DFT results

PBEsol gives PbSiC$_2$ [P3m1, No. 156] (on the lattice of SnSiC2) an average distance from each atom to its closest neighbor of 1.932 Å and an average nearest-neighbor distance at the 4-coordinate Pb site of 2.153 Å. rev-vdW-DF2 predicts that AlBNSb [P3m1] (on the lattice of AlBNAs) has an average distance from each atom to its closest neighbor of 2.087 Å and an average nearest-neighbor distance at the 9-coordinate Sb site of 2.819 Å. PBE gives C$_2$SiN$_4$ [Cc, No. 9] (+1.5% shear strain between [010] and [001]) an average distance from each atom to its closest neighbor of 1.451 Å, a minimum first-shell coordination distance d$_{min}$ of N of 1.302 Å and a longest N bond length in the first coordination shell of 1.579 Å. PBEsol gives ZrPbS [P4/nmm] (-4.5% biaxial strain in the (001) plane, other dimensions held) an average distance from each atom to its closest neighbor of 2.627 Å, a minimum first-shell coordination distance d$_{min}$ of S of 2.598 Å and a longest S bond length in the first coordination shell of 2.757 Å. PBE gives a 2D form of GeBi$_2$Te$_4$ (+3% biaxial strain in its plane) an average distance from each atom to its closest neighbor of 3.067 Å, a thickness between the outermost atoms of 11.02 Å, a minimum first-shell coordination distance d$_{min}$ of Ge of 2.897 Å and a longest Ge bond length in the first coordination shell of 2.897 Å. PBE gives ReNi$_2$Zn [Pmmm, No. 47] (on the lattice of MnNi2Zn) an average distance from each atom to its closest neighbor of 2.520 Å and an average nearest-neighbor distance at the 12-coordinate Re site of 2.608 Å. r²SCAN gives a 2D form of ordered InCl$_{0.5}$Br$_{0.5}$ (+2% biaxial strain in its plane) an average distance from each atom to its closest neighbor of 2.847 Å, a thickness between the outermost atoms of 3.433 Å, a minimum first-shell coordination distance d$_{min}$ of Cl of 2.803 Å and a longest Cl bond length in the first coordination shell of 3.278 Å. PBE+D3(BJ) predicts that VPbSSe3 [P3m1] (on the lattice of VSnSSe3) has an average distance from each atom to its closest neighbor of 2.607 Å and an average nearest-neighbor distance at the 6-coordinate Pb site of 2.702 Å. PBEsol gives PtPdSi2 [P21/m] (-3% biaxial strain in the (001) plane, other dimensions held) an average distance from each atom to its closest neighbor of 2.395 Å, a minimum first-shell coordination distance d$_{min}$ of Si of 2.383 Å and a longest Si bond length in the first coordination shell of 2.710 Å. PBEsol gives Si$_2$CGe [Cm, No. 8] (+2.4% shear strain between [010] and [001]) an average distance from each atom to its closest neighbor of 2.024 Å, a minimum first-shell coordination distance d$_{min}$ of C of 1.904 Å and a longest C bond length in the first coordination shell of 1.999 Å. PBEsol gives Ge$_2$N$_2$O [Cmc2$_1$, No. 36] (+0.8% biaxial strain in the (001) plane) (remark: doubtful) an average distance from each atom to its closest neighbor of 1.792 Å and a minimum first-shell coordination distance d$_{min}$ of Ge of 1.769 Å. PBEsol predicts that a 2D form of BaBi$_2$Te$_4$ (on the lattice of PbBi2Te4) has an average distance from each atom to its closest neighbor of 3.150 Å, a thickness between the outermost atoms of 11.91 Å and an average nearest-neighbor distance at the 6-coordinate Ba site of 3.392 Å. PBE gives a sheet of NbTe2 an average distance from each atom to its closest neighbor of 2.814 Å, a thickness between the outermost atoms of 3.715 Å, a unit-cell parameter a of 3.661 Å and an average nearest-neighbor distance at the 6-coordinate Nb site of 2.814 Å. PBE+D3(BJ) predicts that ReW3S8 [Pmm2] (ε = +2.4% along [001], all other strain components zero) has an average distance from each atom to its closest neighbor of 2.402 Å, a minimum first-shell coordination distance d$_{min}$ of S of 2.380 Å and a longest S bond length in the first coordination shell of 2.460 Å. PBE gives Cu2FeGeS4 [Fmm2] (+3% shear strain between [010] and [001]) an average distance from each atom to its closest neighbor of 2.292 Å, a minimum first-shell coordination distance d$_{min}$ of Fe of 2.288 Å and a longest Fe bond length in the first coordination shell of 2.307 Å. PBE gives AgCd$_2$InSe$_4$ [P1, No. 1] (on the lattice of AgZn2InSe4) (remark: doubtful: the cells may differ in a second way, such as a distortion that only some of them made, so their differences needn't come from the stated change) an average distance from each atom to its closest neighbor of 2.558 Å and an average nearest-neighbor distance at the 4-coordinate Cd site of 2.604 Å.